- aluminium arsenide (F$\bar{4}$3m), As primary knock-on atom (PKA), primary knock-on atom with 4 bonds to Al, directed along [1 0.08 0.09], 55° from head-on with a bonded neighbor, aimed 1.5 Å wide of the Al atom 4.5 Å ahead, 144-atom system at 0 K: r2SCAN molecular dynamics (remark: not checked against measurements; from the kinematics of one head-on collision with a free atom) minimum H ion energy to give the threshold recoil (for any lasting damage) 261 eV, minimum He ion energy to give the threshold recoil (for any lasting damage) 71.1 eV, minimum B ion energy to give the threshold recoil (for any lasting damage) 31.1 eV, minimum F ion energy to give the threshold recoil (for any lasting damage) 21.2 eV, minimum Ar ion energy to give the threshold recoil (for any lasting damage) 15.1 eV, minimum As ion energy to give the threshold recoil (for any lasting damage) 13.7 eV
- moly disulfide, Mo primary knock-on atom (PKA), 2H form, struck atom bound to 6 sulfur atoms, supercell of 150 atoms at 0 K on the r2SCAN+rVV10 lattice, initial momentum approx. 3° off [0001] and 48° off the direction toward a bonded neighbour, its line passing 0.2 Å from the S site 4.7 Å further on: r2SCAN molecular dynamics (remark: not checked against measurements; from the kinematics of one head-on collision with a free atom) minimum H ion energy to give the threshold recoil (for any lasting damage) 364 eV, minimum He ion energy to give the threshold recoil (for any lasting damage) 97.6 eV, minimum B ion energy to give the threshold recoil (for any lasting damage) 41.2 eV, minimum F ion energy to give the threshold recoil (for any lasting damage) 27.2 eV, minimum Ar ion energy to give the threshold recoil (for any lasting damage) 18.1 eV, minimum As ion energy to give the threshold recoil (for any lasting damage) 15.2 eV
- InGaZnO4, recoiling O atom, layered, Ga/Zn-ordered structure, axes b < a < c, bonded to 2 Ga and 2 Zn, 182-atom cell at 0 K, kicked about 3° off the line of one of its bonds, towards that neighbour, 3° from pointing at a bonded neighbour, 82° from the c axis, on a line that passes 0.1 Å from the Ga atom 1.9 Å ahead: r2SCAN molecular dynamics (remark: this method missed its lab check in oxides; may be off, as a trajectory didn't conserve energy well; from the kinematics of one head-on collision with a free atom) minimum H ion energy to give the threshold recoil (for any lasting damage) 153 eV, minimum He ion energy to give the threshold recoil (for any lasting damage) 53.4 eV, minimum B ion energy to give the threshold recoil (for any lasting damage) 35.5 eV, minimum F ion energy to give the threshold recoil (for any lasting damage) 34.5 eV, minimum Ar ion energy to give the threshold recoil (for any lasting damage) 41.9 eV, minimum As ion energy to give the threshold recoil (for any lasting damage) 59.0 eV
- GaP (F-43m), recoiling Ga atom, bonded to 4 P, 144-atom cell at 0 K, kicked along [-1 1 0.2], 43° from pointing at a bonded neighbour, on a line that passes 0.5 Å from the Ga atom 3.8 Å ahead: r2SCAN molecular dynamics (remark: not checked against measurements; from the kinematics of one head-on collision with a free atom) minimum H ion energy to give the threshold recoil (for any lasting damage) 222 eV, minimum He ion energy to give the threshold recoil (for any lasting damage) 60.9 eV, minimum B ion energy to give the threshold recoil (for any lasting damage) 26.9 eV, minimum F ion energy to give the threshold recoil (for any lasting damage) 18.6 eV, minimum Ar ion energy to give the threshold recoil (for any lasting damage) 13.5 eV, minimum As ion energy to give the threshold recoil (for any lasting damage) 12.5 eV